## tetragonal Ag₂HgGeTe₄ in I4̄2m, tetragonal
HSE results
formation energy: -0.19 eV/atom

## Ag5Pt in Pmmm
HSE results
formation energy: -0.02 eV/atom

## Ge7C3 in Imm2
PET-MAD-S 1.6 (machine-learned potential) results
shear modulus (Hill average): 68.73 GPa
Young's modulus (Hill average): 172.3 GPa
Poisson's ratio (Hill average): 0.253
Vickers hardness (empirical estimate): 10.38 GPa
longitudinal speed of sound in a polycrystal: 6.017 km/s
transverse speed of sound in a polycrystal: 3.459 km/s

## monoclinic MgCdS₂ in Cm, monoclinic
OFR2 results
volume: 23.5 Å³/atom